Calculated properties

Task: estimate the GGA-PBEsol result for orthorhombic CuInSn2O6 in Pmm2, no. 25 (ε_[001] = +2.4%, uniaxial).
Answer: a-axis length 3.414 Å, lattice parameter b 7.895 Å, c-axis length 5.226 Å, calculated density 6.033 g cm⁻³, mean nearest-neighbor separation 2.006 Å and shortest Sn–neighbor distance in the first coordination shell 1.962 Å